Calculations on ordered Ba₀.₅Ca₀.₅Ag₂In [R-3m] with DFT (r2SCAN) yield a real permittivity ε′ at 633 nm of -9.5 and an imaginary dielectric function ε_2(633 nm) of 8.0.
With hybrid DFT (HSE06), we obtain for CuAsS2 [Pnma] a computed energy gap of 1.16 eV.